DFT results

| crystal | symmetry | case | method | remark | DOS near E$_F$ (about ±0.4 eV) [states/eV per atom] |
|---|---|---|---|---|---|
| monoclinic Pd$_3$Au$_2$AgSn$_6$ | C2/m, #12 | - | MS-B86bl | - | 0.345 |
| hexagonal YCuSi | P6$_3$/mmc, #194 | - | r2SCAN+SOC | - | 0.415 |
| orthorhombic TaPd$_2$ | Immm, #71 | Hf-for-Ta substitution, 1 of 9 replaced | r2SCAN | - | 0.554 |
| Fe2P-type Pt$_2$Ge | P$\bar{6}$2m, #189 | Pd-for-Pt substitution (10-fold site), x_Pd = 16.7% | HSE06 | doubtful | 0.201 |
| B19 TiPd | - | Co-for-Pd substitution, x_Co = 12.5% | r2SCAN+SOC | - | 1.031 |
| tetragonal CaPd$_2$In$_7$ | I4/mmm, #139 | - | r2SCAN+SOC | - | 0.347 |
| monoclinic Y$_4$SbAsSe$_2$ | P2/m, #10 | Ge-for-As substitution, 1 of 4 replaced | LDA | - | 0.343 |
| tetragonal Nb$_2$PtPd$_9$ | P4/mmm, #123 | neutral Pt-on-Pd antisite defect (site 3 of 4), supercell of 24 atoms | rMS-RPBEl | - | 0.493 |